- MnNi2Zn (space group Pmmm, orthorhombic), shear strain of +4.5% between the [010] and [100] directions: PBEsol density of states within about 0.2 eV of the Fermi level 0.418 states/eV per atom, mean Fermi velocity 4.705 10⁵ m/s, spin polarisation near the Fermi level 6.21 %, largest spin moment on one atom 3.555 μB, energy relative to the unstrained cell 9.667 meV/atom, shear stress 5.909 GPa
- NbMoN2 (space group Imm2, orthorhombic): PBEsol volume 10 Å³ per atom
- SnPtCo2O4 (space group C2/m, monoclinic), ε_biax = -0.8% in the (001) plane: PBEsol computed band gap 0.0 eV
- HfNbZrTiO8 (space group I-4, tetragonal), (001) in-plane biaxial strain of +3.6%, no out-of-plane cell relaxation: PBE (remark: doubtful) density of states within about 0.4 eV of the Fermi level 0.335 states/eV per atom, spin polarisation near the Fermi level 32.35 %, energy relative to the unstrained cell 41.40 meV/atom
- TiVO4 (space group Pc, monoclinic), ε_biax = -1.5% in the (010) plane: PW91 (remark: doubtful: the average over energy may be far from the value at the Fermi level itself, and can even change the other way) spin polarisation near the Fermi level 91.35 %
- Li4In2GaAs (space group R-3m, rhombohedral): WC (remark: doubtful) density of states within about 0.2 eV of the Fermi level 0.307 states/eV per atom
- CaTi2GeO6 (space group Fm-3m, cubic), pressurized to 6 GPa: PBEsol lattice constant a 7.610 Å, density 4.588 g/cm³, mean distance to the nearest neighbour 2.060 Å, shortest distance from Ge to its first shell of neighbours 2.691 Å, longest distance from Ge to its first shell of neighbours 2.691 Å, change in volume -2.877 %
- Zn4S3O (space group P3m1, trigonal): PBEsol lattice constant a 3.660 Å, lattice constant c 11.89 Å, density 4.499 g/cm³, mean distance to the nearest neighbour 2.182 Å, shortest distance from Zn to its first shell of neighbours 1.953 Å, longest distance from Zn to its first shell of neighbours 2.311 Å